Simulation summary

- metallic rhodium (Fm3̄m, #225), in tension along [110], other stresses relaxed: r2SCAN distance between the Rh-Rh neighbours that the load stretches most (at 10% tensile strain) 2.956 Å, distance between the Rh-Rh neighbours that the load stretches most (at 11.2% tensile strain) 2.989 Å, distance between the Rh-Rh neighbours that the load stretches most (at 12.5% tensile strain) 3.023 Å